Formula & Symmetry & Method & Electronic density of states at the Fermi level N(E$_F$) [per eV per atom] \\
\hline
tetragonal Ba$_2$Pd$_3$PtSb$_4$ & P$\bar{4}$m2, #115 & r2SCAN & 0.51 \\
hexagonal Sc$_3$IrIn$_3$Sn$_2$ & P$\bar{6}$2m, #189 & r2SCAN & 0.31 \\
NiCu & Pnma & r2SCAN & 1.20 \\
monoclinic Rb$_2$Te$_2$Se$_3$ & C2/m, #12 & r2SCAN+rVV10 & 0.29 \\
hexagonal Ni$_5$Te & P$\bar{6}$2m, #189 & r2SCAN & 0.92 \\
Fe2ZnAl3 & P4/mmm & r2SCAN & 0.38 \\
SrAgSi2 & Cmcm & r2SCAN & 0.24 \\
tetragonal YZr$_2$Ru$_3$ & P4/mmm, #123 & r2SCAN & 0.31 \\
Fe2BeP & Fm-3m & r2SCAN & 0.62 \\
tetragonal CaPd$_2$GeSi & P4/nmm, #129 & r2SCAN & 0.45 \\
tetragonal YPu$_4$O$_{10}$ & I4/m, #87 & r2SCAN+U & 0.26 \\
orthorhombic Sr$_3$Pd$_2$Ga$_2$ & Pbcm, #57 & r2SCAN & 0.58 \\